{"compound": "CaPtSi", "space_group": "Pnma", "method": "r²SCAN", "crystal density [g cm⁻³]": 7.82, "decomposition energy ΔE_d (compound minus competing phases) [meV per atom]": 61, "E_coh per atom [eV/atom]": 5.15, "electronic density of states at the Fermi level N(E_F) [per eV per atom]": 0.44}
{"compound": "SbSiTe3", "space_group": "R-3", "method": "r2SCAN+rVV10", "crystal density [g cm⁻³]": 5.46, "decomposition energy ΔE_d (compound minus competing phases) [meV per atom]": -25, "E_coh per atom [eV/atom]": 3.16}
{"compound": "magnesium aluminate spinel", "space_group": "Fd-3m", "observed": "density 3.58 g/cm³ (293 K), cohesive energy 6.101 eV per atom", "method": "r2SCAN+rVV10", "crystal density [g cm⁻³]": 3.59, "decomposition energy ΔE_d (compound minus competing phases) [meV per atom]": -33, "E_coh per atom [eV/atom]": 6.26}
{"compound": "FeB2 (iron diboride)", "space_group": "Pnma", "method": "r²SCAN", "crystal density [g cm⁻³]": 6.07, "decomposition energy ΔE_d (compound minus competing phases) [meV per atom]": 40, "E_coh per atom [eV/atom]": 5.80}
{"compound": "MgP4 (magnesium tetraphosphide)", "space_group": "P21/c", "observed": "density 2.56 g/cm³ (CdP4 type, powder, directly measured density)", "method": "r²SCAN", "crystal density [g cm⁻³]": 2.49, "decomposition energy ΔE_d (compound minus competing phases) [meV per atom]": -111, "E_coh per atom [eV/atom]": 3.45}
{"compound": "Na2SrSiS4", "space_group": "I-42m", "observed": "Na2SrSiS4 (trigonal, R3c): density 2.638 g/cm³ (calculated from lattice parameters)", "method": "r²SCAN", "crystal density [g cm⁻³]": 2.57, "decomposition energy ΔE_d (compound minus competing phases) [meV per atom]": 51, "E_coh per atom [eV/atom]": 4.04}
{"compound": "La2Pt2O7", "space_group": "Fd-3m", "method": "r²SCAN", "crystal density [g cm⁻³]": 8.85, "decomposition energy ΔE_d (compound minus competing phases) [meV per atom]": 1, "E_coh per atom [eV/atom]": 5.68}
{"compound": "ScFe4Al8", "space_group": "I4/mmm", "method": "r²SCAN", "crystal density [g cm⁻³]": 4.36, "decomposition energy ΔE_d (compound minus competing phases) [meV per atom]": -32, "E_coh per atom [eV/atom]": 4.33, "electronic density of states at the Fermi level N(E_F) [per eV per atom]": 0.45}
{"compound": "GaZrN2", "space_group": "P4/mmm", "method": "r²SCAN", "crystal density [g cm⁻³]": 6.87, "decomposition energy ΔE_d (compound minus competing phases) [meV per atom]": 432, "E_coh per atom [eV/atom]": 5.40, "electronic density of states at the Fermi level N(E_F) [per eV per atom]": 0.24}
{"compound": "alpha-MnMoO4", "space_group": "C2/m", "observed": "density 4.05 g/cm³ (α, 297 K, pycnometry)", "method": "r2SCAN+U", "crystal density [g cm⁻³]": 4.14, "decomposition energy ΔE_d (compound minus competing phases) [meV per atom]": 18}
{"compound": "BaCo12Si6", "space_group": "R-3m", "system": "no spin", "method": "r²SCAN", "crystal density [g cm⁻³]": 6.85, "E_coh per atom [eV/atom]": 4.70, "electronic density of states at the Fermi level N(E_F) [per eV per atom]": 0.852}
{"compound": "Ag2CdSiTe4", "space_group": "I-42m", "method": "r2SCAN+rVV10", "crystal density [g cm⁻³]": 5.81, "decomposition energy ΔE_d (compound minus competing phases) [meV per atom]": 13, "E_coh per atom [eV/atom]": 2.99}